DFT results

crystal  symmetry  case  theory  remark  result
Mn2CoNi  Pmmm  -  DFT-PBEsol  -  mean density of states in a window of roughly ±0.4 eV centred on EF 1.492 states/eV per atom
CuSn3O4  Pmm2  neutral Cu vacancy, 32-atom cell  DFT-r2SCAN  -  mean density of states in a window of roughly ±0.4 eV centred on EF 0.222 states/eV per atom
Ta2CaPbO6  #121  N(O) center (2-fold site), 16.7% N-doped  optB88-vdW  -  mean density of states in a window of roughly ±0.4 eV centred on EF 0.236 states/eV per atom
AlB2-type YB2  P6/mmm  Sc substituting for Y, 1 in 8  DFT-PBEsol  -  mean density of states in a window of roughly ±0.4 eV centred on EF 0.337 states/eV per atom
AlGa2PSb2  #156  Pb(Al) center, site fraction 1/4  revPBE+D3  -  mean density of states in a window of roughly ±0.4 eV centred on EF 0.123 states/eV per atom
Fe3O4 (iron(II,III) oxide)  #141  Ni(Fe) center (4-fold site), site fraction 1/12  DFT-PBE  not the ground state; doubtful  mean density of states in a window of roughly ±0.4 eV centred on EF 0.980 states/eV per atom; spin polarization near the Fermi level -24.40 %; net spin magnetic moment per cell 45.83 Bohr magnetons; maximum local spin moment 3.826 Bohr magnetons
Pd5InAs  P4/mmm  Sb substituting for As, 1 in 4  DFT-PBE  -  mean density of states in a window of roughly ±0.4 eV centred on EF 0.239 states/eV per atom
Pb2TiRuO6  I4/m  -  DFT-PBEsol  -  mean density of states in a window of roughly ±0.4 eV centred on EF 0.326 states/eV per atom; spin polarization near the Fermi level -33.79 %; maximum local spin moment 1.310 Bohr magnetons